First-principles data

| Compound | Space group | Method | Result |
|---|---|---|---|
| RbAg3TeSe | C2/m, #12 | r2SCAN+rVV10 | theoretical Eg^dir 0.44 eV; theoretical band gap with SOC 0.35 eV |
| CaMn3Br8 | R-3m, #166 | DFT-HSE06 | theoretical band gap 4.4 eV |
| C6H9N3S3 | P6_3/m, #176 | DFT-HSE06 | theoretical band gap 4.0 eV |
| RbCu2BrCl2 | P2_1/m, #11 | r2SCAN+rVV10 | principal component of the electric field gradient at the rubidium site 2.28 ×10²¹ V/m²; EFG asymmetry (Rb) 0.29; abs(CQ) for Rb 7.35 MHz; highest-frequency Rb NQR line 3.72 MHz; principal component of the electric field gradient at the copper site -3.03 ×10²¹ V/m²; EFG asymmetry (Cu) 0.85 |
| Pd8InSi2 | C2/m | DFT-r2SCAN | Re εr at 633 nm wavelength -7.6; Im(ε) at 633 nm 15 |
| LaScMg2Ag4 | R-3m, #166 | DFT-r2SCAN | ε2 at 0.5 eV excluding the intraband (Drude) term 65; ε2 at 0.75 eV excluding the intraband (Drude) term 28; ε2 at 1 eV excluding the intraband (Drude) term 18; ε2 at 1.25 eV excluding the intraband (Drude) term 19; ε2 at 1.5 eV excluding the intraband (Drude) term 14; ε2 at 2 eV excluding the intraband (Drude) term 13 |
| MgTa2Pd9 | I4/mmm, #139 | DFT-r2SCAN | ε2 at 3 eV excluding the intraband (Drude) term 27; ε2 at 5 eV excluding the intraband (Drude) term 6.9 |
| ScIr3B | Pm-3m | DFT-r2SCAN | orbital-resolved DOS at EF for Sc 3d (eV⁻¹ per Sc atom) 0.029; orbital-resolved DOS at EF for Ir 5d (eV⁻¹ per Ir atom) 0.67; orbital-resolved DOS at EF for B 2p (eV⁻¹ per B atom) 0.013 |
| Tl4O3 | P2_1/m, #11 | r2SCAN with spin–orbit coupling | magnitude of the valence-band spin splitting 0.00 meV; k-linear spin-splitting coefficient of the valence band 0.00 eV Å; SOC-induced conduction-band spin splitting 0.00 meV; spin-splitting parameter α of the conduction band 0.00 eV Å |
| K4TiO4 | P-1, #2 | DFT-r2SCAN | enthalpy of formation -2.3 eV atom⁻¹ |
| Rb2Mg3I8 | C2/m | r2SCAN+rVV10 | 4p orbital population per Rb atom (occupied states) 6.0; occupied Rb 4p band centre relative to the VBM -9.98 eV; 5p orbital population per I atom (occupied states) 5.7; occupied I 5p band centre relative to the VBM -1.32 eV |
| Cu4AgZn5 | P4/mmm, #123 | DFT-r2SCAN | enthalpy of formation -0.1 eV atom⁻¹ |
| RbTiPo2 | C2/c, #15 | r2SCAN+rVV10 | Ti-site μ_spin magnitude (incl. SOC) 1.00 μB |
| RbCo2PdBr8 | P-1 | r2SCAN+U+rVV10 | abs(CQ) for Co 13.2 MHz; highest-frequency Co NQR line 2.70 MHz |
| Y4CuIn | C2/c | DFT-r2SCAN | unscreened plasma frequency 2.11 eV; rms Fermi velocity ⟨v_F²⟩^(1/2) 2.59 ×10⁵ m/s; λ × ρ0 31.0 ×10⁻¹⁶ Ω m²; ħω_p,min 1.67 eV; max. plasma freq. 2.65 eV; resistivity–mean free path product along the best axis 21.7 ×10⁻¹⁶ Ω m² |
| VMoCr2 | P4/mmm, #123 | DFT-r2SCAN | R at λ = 450 nm 59 %; R at λ = 550 nm 60 %; R at λ = 633 nm 58 %; R at λ = 650 nm 58 % |